DFT results

We ran r2SCAN+rVV10 on the (100) surface of In4Sb3As [P-43m] (ending in half a plane of Sb over 2 In) and found that its surface energy σ is 0.68 J m-2. We ran DFT (r2SCAN) on hexagonal AgF (10-11) [P63/mmc, No. 194] (terminated by half a plane of F, with Ag beneath) and found that its surface energy σ is 0.46 J m-2. We ran DFT (r2SCAN) on cubic IrAs3 (310) [Im-3, No. 204] (terminated by half a plane of Ir, with As beneath) and found that its surface energy σ is 1.47 J m-2. When stannite Cu2ZnGeSe4 (001) (terminated by half a plane of Cu, with 2 Se beneath) is calculated with DFT (r2SCAN), the surface energy σ is 0.38 J m-2. When tetragonal Sr4CaTe5 (001) [I4/mmm, No. 139] (SrTe-terminated, with SrTe and CaTe beneath) is calculated with r2SCAN+rVV10, the surface energy σ is 0.43 J m-2. We ran DFT (r2SCAN) on orthorhombic SmAsS (001) [Pnma, No. 62] (SmS-terminated, with As beneath) and found that its surface energy σ is 1.13 J m-2. When tetragonal Ta5Nb4Fe (110) [P4/mmm, No. 123] (Ta5Nb4Fe-terminated, with Ta5Nb4Fe beneath) is calculated with DFT (r2SCAN), the surface energy σ is 2.40 J m-2. We ran r2SCAN+U on the (100) surface of SrMo2O2(P2O7)2 [P21/c] (ending in O over half a plane of O, O, Mo and P) and found that its surface energy σ is 0.62 J m-2. When triclinic Y2Co(SO4)2(TeO3)2 (010) [P-1, No. 2] (O-terminated, with O and OTe beneath) is calculated with r2SCAN+U, the surface energy σ is 0.36 J m-2. When rhombohedral Sc4Rh2Pd (0001) [R-3m, No. 166] (Sc-terminated, with Rh beneath) is calculated with DFT (r2SCAN), the surface energy σ is 1.14 J m-2. When orthorhombic SrMgPd (001) [Pnma, No. 62] (Sr-terminated, with Pd beneath) is calculated with DFT (r2SCAN), the surface energy σ is 0.75 J m-2. We ran r2SCAN+rVV10 on triclinic C18H12CuKN2O2 (011) [P-1, No. 2] (terminated by H (out of COH), with H (out of CH2), C (out of CuC2NH), CH (out of C4H), C (out of CH2), N, 2 H (out of CH2), 3 C (out of C4H), CuCNH (out of CuC2NH), CH (out of CH2), C, 2 C, CO (out of COH) and C2H beneath) and found that its surface energy σ is 0.15 J m-2. When the (001) surface of Ga4Sb3As [I-42m] (ending in half a plane of Sb over 2 Ga) is calculated with r2SCAN+rVV10, the surface energy σ is 0.88 J m-2. We ran DFT (r2SCAN) on the (221) surface of LaMgB3O7 [Cmme] (ending in half a plane of O over B) and found that its surface energy σ is 0.99 J m-2. When 2H-AlP (10-10) (AlP-terminated, with AlP beneath) is calculated with DFT (r2SCAN), the surface energy σ is 0.92 J m-2. We ran DFT (r2SCAN) on orthorhombic CaRhIn4 (001) [Pmma, No. 51] (Ca-terminated, with 2 In beneath) and found that its surface energy σ is 0.86 J m-2.